Simulation summary

crystal & case & method & remark & result \\
\hline
Ta-terminated rock-salt TaN(111) / C54 TiSi2(001) junction & layers listed bottom to top, 7:3 surface-cell match, strain up to 0.3%, close-packed rows of each crystal rotated 18° from those of the previous one, a < b < c setting & DFT (PBEsol) & the same calculation in r2SCAN missed its lab check; an idealized interface & work of adhesion of TiSi$_{2}$ on TaN 4.57 J m⁻² \\
reaction TiHCpCl2* → TiCpCl2* + H* on Al-terminated γ-TiAl(110) & - & RPBE//rev-vdW-DF2 & this method puts whole depositions too far uphill; may include the slab's own magnetism & reaction energy with each species adsorbed separately -0.26 eV \\
CF$_{2}$CCHC(CF$_{2}$)OH(a) → CF$_{2}$CCHC(CF$_{2}$)O(a) + H(a) on the Al-terminated (001) face of θ-CuAl$_{2}$ & - & RPBE//rev-vdW-DF2 & not checked against measurements & reaction energy with each species adsorbed separately -0.73 eV \\
clean (0001) surface of ruthenium & MoO2Cl2 adsorbed on a full inhibitor layer of butanethiol (bound by BuSH → C4H9S* + ½ H2; 5.7 per nm²), less one molecule per cell,, 1.57 nm² supercell & r2SCAN+rVV10 & not checked against measurements; it binds more strongly between the inhibitors; the adsorbed precursor is ionized, so this holds only at about one per cell & molecular adsorption energy (negative if bound) -0.99 eV \\